Simulation summary

| compound | case | method | remark | energy of the same dissociation (from the separated reactants to its lowest product found, which may be bonded otherwise than in the equation) [eV] |
|---|---|---|---|---|
| fluorinated wurtzite ZnO(0001), with 5.6 bridging F per nm² | etch step *ZnF + HCl(g) → *ZnF-Cl + H (on 1 F), where Cl is shared with Zn (HCl splitting its H-Cl bond), at a site with one Zn that starts bonded to O at 1.93, O at 1.93, O at 1.94 and F at 2.07 Å, 1.08 nm² cell | r²SCAN+rVV10 | not checked against measurements; other bonds change too; the polar slab has an unscreened field | -1.53 |
| bare monoclinic ZrO2(-111) | etch step SF6(g) → F (on 1 Zr) + F (on 2 Zr) + SF4 (on 1 Zr), where the SF4 is held only through its F, with no bond from its S to the surface (SF6 breaking its S-F bond), 1.33 nm² cell | r²SCAN+rVV10 | not checked against measurements | -2.10 |
| monolayer h-BN | etch step F2(g) → F (near the surface, with no covalent bond to it) + F (on 1 B) (F2 breaking its F-F bond), 1.35 nm² cell | r²SCAN+rVV10 | not checked against measurements | -1.24 |